First-principles data

## InGa₂BAsP₃ (Cm)
HSEsol+SOC results
volume: 19.3 Å³ per atom

## CdBe₄S₂Se₃ (Imm2)
CAM-B3LYP results
calculated band gap: 6.04 eV

## IBr₃ (P1̄), at 2 GPa
r2SCAN+D3(BJ)-ATM results
calculated band gap: 1.07 eV

## elpasolite Cs₂NaLuF₆
HISS+SOC results
volume: 18.3 Å³ per atom

## Ag2CdSiSe3Te (Cm), +1.5% biaxial strain in the (100) plane
PET-OMAD-S (machine-learned potential) results
lowest optical phonon at the zone centre (negative if imaginary): 32.99 cm⁻¹

## Zr₃PdPt₂Zn₃In₃ (Imm2)
HSE06 results
volume: 17.9 Å³ per atom

## MgCu2SnTeSe3 (Cm)
r²SCAN results
remark: doubtful: the gap is so narrow that the bands may be inverted
mean electron effective mass: 0.06 electron masses

## Hf₂WAu (P4/mmm)
LDA results
formation energy: -0.32 eV per atom

## β-SeO₂
r2SCAN+D3(BJ) results
lowest optical phonon at the zone centre (negative if imaginary): 45.86 cm⁻¹

## SrGaB₂O₆ (R3̄)
r²SCAN results
volume: 11.3 Å³ per atom

## CsCuClBr (Cmcm)
BEEF-vdW results
mean electron effective mass: 0.36 electron masses

## Ba₂Cd₂Cu₄ZnHg (C222)
LDA results
remark: doubtful: it includes the strain energy of another functional's geometry
energy of mixing from BaCdCu2Zn and BaCdCu2Hg in the I-4m2 structure: -1.279 meV/atom

## MoVSi₂ (P2/m), on the lattice of TiVSi2
TM results
density of states within about 0.2 eV of the Fermi level: 0.748 states/eV per atom
mean Fermi velocity: 4.900 10⁵ m/s

## BaRu₂AsP (I4mm)
LDA results
volume: 19.6 Å³ per atom

## RhPt₂Zn (C2/m)
BLYP results
density of states within about 0.4 eV of the Fermi level: 0.875 states/eV per atom

## ordered Mg₀.₄Zn₀.₆O (Imm2)
PET-OMAD-S (machine-learned potential) results
lowest optical phonon at the zone centre (negative if imaginary): 82.88 cm⁻¹
mean lattice thermal conductivity at 300 K: 24.53 W/(m K)
mean lattice thermal conductivity at 300 K with a single isotope of each element: 26.07 W/(m K)